First-principles data

At the PET-MAD-S 1.6 (machine-learned potential) level, Ti3Te2Se [R32] shows a mean atomic volume of 19.9 Å³/atom.
According to r2SCAN, ordered AlAs0.5P0.5 [P-3m1, No. 164] (2:2 superlattice) has a mean atomic volume of 17.0 Å³/atom.
According to r2SCAN+D3(BJ), YLuTa2S8 [P2/m] (1 + 1 superlattice) has a mean atomic volume of 22.6 Å³/atom.
According to SevenNet-0 (machine-learned potential), Ir2VSi3 [R3m, No. 160] has a mean atomic volume of 15.8 Å³/atom.
According to r2SCAN, ordered Sc3Hf0.5Zr0.5 [Pm, No. 6] (1:1 superlattice) has a mean atomic volume of 24.3 Å³/atom.
At the PBEsol level, La2Pd2Ag [Cmmm] shows a mean atomic volume of 23.5 Å³/atom.
At the HSE06 level, SnPbCdZnK2Rb2 [Cm, No. 8] (2:2 superlattice) shows a mean atomic volume of 40.1 Å³/atom.
According to vdW-DF-cx, CuAgCs2Te2 [P-6m2, No. 187] has a mean atomic volume of 34.1 Å³/atom.